DFT results

gaseous NOI⁺, doublet, cation of: iodooxonitrogen by ωB97X-D3(BJ) → net atomic charge of nitrogen in the Hirshfeld scheme 0.35 e, net atomic charge of oxygen in the Hirshfeld scheme 0.28 e, net atomic charge of iodine in the Hirshfeld scheme 0.37 e, Hirshfeld spin population on the N atom -0.05, Hirshfeld spin population on the O atom -0.06, Hirshfeld spin population on the I atom 1.11
gaseous NH2⁺, triplet, cation of: amino radical by ωB97X-D3(BJ) → net atomic charge of nitrogen in the Hirshfeld scheme 0.39 e, Hirshfeld charge per H atom 0.31 e, Hirshfeld spin population on the N atom 1.85, Hirshfeld spin on each H 0.08
gaseous NF3⁻, doublet, much stretched, anion of: nitrogen trifluoride by ωB97X-D3(BJ) → net atomic charge of nitrogen in the Hirshfeld scheme -0.04 e, lowest Hirshfeld (stockholder) charge at any one fluorine centre -0.70 e, most positive fluorine Hirshfeld atomic charge -0.13 e, Hirshfeld spin population on the N atom 0.68, minimum F atomic spin population (Hirshfeld) 0.07, maximum Hirshfeld Nα − Nβ on one F atom 0.18
gaseous NMe⁺, doublet, rearranged, cation of: methylnitrogen by ωB97X-D3(BJ) → net atomic charge of nitrogen in the Hirshfeld scheme 0.13 e, Hirshfeld spin population on the N atom 0.77
gaseous NH2Br⁻, doublet, in loosely held pieces, anion of: bromoamine by ωB97X-D3(BJ) → net atomic charge of nitrogen in the Hirshfeld scheme -0.30 e, Hirshfeld charge per H atom 0.09 e, net atomic charge of bromine in the Hirshfeld scheme -0.87 e, Hirshfeld spin population on the N atom 0.91, Hirshfeld spin on each H 0.05, Hirshfeld spin population on the Br atom 0.00